gas-phase CF₃OCH₃ fragmenting into CF₃OCH₂ and atomic hydrogen, parent molecule: methyl trifluoromethyl ether by PBE0-D3(BJ)//ωB97X-D3(BJ) (remark: not checked against measurements) => 0 K bond dissociation energy 4.11 eV
gas-phase dissociation Hacnac → CH3NHC(CH)CH3 + CH3CO, parent molecule: 4-methylamino-3-penten-2-one by B2GP-PLYP-D3(BJ)//ωB97X-D3(BJ) (remark: not checked against measurements) => 0 K bond dissociation energy 4.58 eV